First-principles data

crystal	symmetry	system	theory	remark	result	experimental value
CaY2Pt2Au	I4mm	-	GGA-PBEsol	-	mean density of states in a window of roughly ±0.4 eV centred on EF 0.549 states/eV per atom	-
NbS	Cmcm	-	r²SCAN	-	mean density of states in a window of roughly ±0.4 eV centred on EF 0.610 states/eV per atom	-
monoclinic In3Al3As3N2Sb	No. 8	-	optB88-vdW	-	mean density of states in a window of roughly ±0.4 eV centred on EF 0.076 states/eV per atom	-
monoclinic Ga4Al2N4SbP	No. 8	+3% biaxial (100) strain at constant perpendicular cell length	DFT-LDA	-	mean density of states in a window of roughly ±0.4 eV centred on EF 0.116 states/eV per atom	-
rhombohedral Sb2GaP3	No. 146	-	r²SCAN	-	mean density of states in a window of roughly ±0.4 eV centred on EF 0.326 states/eV per atom	-
CaEuSn4	P2/m	-	vdW-DF-cx+U	-	mean density of states in a window of roughly ±0.4 eV centred on EF 0.166 states/eV per atom; spin polarisation in the vicinity of the Fermi level 11.56 %; highest spin magnetic moment among all atomic sites 6.759 Bohr magnetons	-
monoclinic Sr3Ca3Pt3Ag2Au	No. 5	+2.4% equibiaxial strain in (100)	GGA-PBEsol	-	mean density of states in a window of roughly ±0.4 eV centred on EF 0.412 states/eV per atom; energy relative to the unstrained structure 8.741 meV atom⁻¹; avg. in-plane stress (+ = tension) 2.179 GPa	-
orthorhombic W5Ag	No. 65	-	DFT-LDA	-	mean density of states in a window of roughly ±0.4 eV centred on EF 0.882 states/eV per atom	-
Nb3SeTe8	C2/m	-	rVV10	-	mean density of states in a window of roughly ±0.4 eV centred on EF 0.725 states/eV per atom	-
TaAs2	P6222	-	OFR2	-	mean density of states in a window of roughly ±0.4 eV centred on EF 0.523 states/eV per atom	-
tetragonal ordered Mg0.75Hg0.25O	No. 129	-	SOGGA	-	mean density of states in a window of roughly ±0.4 eV centred on EF 0.043 states/eV per atom	-
cubic RbNbF3	No. 221	keeping the RbVF3 lattice	r2SCAN+D3(BJ)	doubtful: a missing or small moment may come from starting with too little spin, or none	mean density of states in a window of roughly ±0.4 eV centred on EF 0.810 states/eV per atom	-
Ti2Mo2S5Te3	P3m1	+0.75% uniaxial strain along [1-100]	r2SCAN+D3(BJ)	-	mean density of states in a window of roughly ±0.4 eV centred on EF 0.396 states/eV per atom; energy relative to the unstrained structure 0.266 meV atom⁻¹; uniaxial normal stress (compression negative) 0.672 GPa	-
monoclinic ScHfIr2	No. 12	-	r2SCAN+SOC	-	mean density of states in a window of roughly ±0.4 eV centred on EF 0.467 states/eV per atom	-
monoclinic TiTa5	No. 10	-	GGA-PBEsol	-	mean density of states in a window of roughly ±0.4 eV centred on EF 1.418 states/eV per atom	-
VPt3	Pm-3m	-	WC	-	mean density of states in a window of roughly ±0.4 eV centred on EF 1.053 states/eV per atom; spin polarisation in the vicinity of the Fermi level 65.38 %; highest spin magnetic moment among all atomic sites 1.424 Bohr magnetons	VPt3 (phase not stated): ordered moment 1 μB (for V, 1.7 K, atomically ordered)
monoclinic ordered Ba0.5Sr0.5Au2	No. 12	-	BEEF-vdW	-	mean density of states in a window of roughly ±0.4 eV centred on EF 0.359 states/eV per atom	-
monoclinic ZrPd4Pt4	No. 8	-	AM05	-	mean density of states in a window of roughly ±0.4 eV centred on EF 0.901 states/eV per atom	-
rhombohedral Nb3V3Ir2	No. 155	-	DFT-LDA	-	mean density of states in a window of roughly ±0.4 eV centred on EF 0.849 states/eV per atom; formation energy referenced to the Pm-3n phases of Nb3Ir and V3Ir 40.84 meV atom⁻¹	-
monoclinic ordered SrAg2GaSn0.5Si0.5	No. 5	-	optPBE-vdW	-	mean density of states in a window of roughly ±0.4 eV centred on EF 0.414 states/eV per atom	-
rhombohedral Ba2Pt	No. 166	-	AM05	-	mean density of states in a window of roughly ±0.4 eV centred on EF 0.636 states/eV per atom	-
Y8Si5C	I-4	-	HSEsol	-	mean density of states in a window of roughly ±0.4 eV centred on EF 0.268 states/eV per atom	-
orthorhombic Ta5Al	No. 65	-	r2SCAN+rVV10	-	mean density of states in a window of roughly ±0.4 eV centred on EF 0.910 states/eV per atom	-
tetragonal ordered Hf0.25Zr0.75GaSb	No. 107	-	r2SCAN+rVV10	-	mean density of states in a window of roughly ±0.4 eV centred on EF 0.597 states/eV per atom	-